## InGaZnO₄ in the amorphous phase, In atom (bonded to 6 O; 3.36 Å from the defect) at an O vacancy holding two H (charge 0; as two H on metals; the missing O was bonded to 3 In and 1 Ga; nearest metals Ga at 1.7 Å, In at 2.1 Å, In at 2.3 Å, In at 2.6 Å and Zn at 3.4 Å)
HSE06 on r²SCAN geometries results
remark: such values missed their lab check, which had only other elements; a learned potential made the glass
¹¹⁵In NMR quadrupolar coupling parameter C_Q: 257 MHz